First-principles data

Compound, Space group, Functional, Remark, Energy of mixing from RuNi2Al3 and RuNi2Ge3 in the P4/mmm structure [meV/atom]
Al2Ni2RuGe, I4/mmm, PBEsol, doubtful: the cell and its end members may not have kept one structure, -13.25